DFT results

HgYCsBr6 (No. 149), at 2 GPa by DFT-PBEsol -> relative permittivity εr (electronic contribution, averaged over directions) 3.855, zero-frequency electronic refractive index (directional average) 1.964, ne − no -0.111
ordered Rb0.75K0.25H (No. 221) by DFT-PBEsol -> relative permittivity εr (electronic contribution, averaged over directions) 2.932, zero-frequency electronic refractive index (directional average) 1.712, ne − no 0.000
Zn4CaSe4Te (No. 44) by DFT-PBEsol (remark: doubtful) -> relative permittivity εr (electronic contribution, averaged over directions) 7.075, zero-frequency electronic refractive index (directional average) 2.660
Bi2K2O5 (No. 1) by DFT-PBEsol -> relative permittivity εr (electronic contribution, averaged over directions) 3.893, zero-frequency electronic refractive index (directional average) 1.973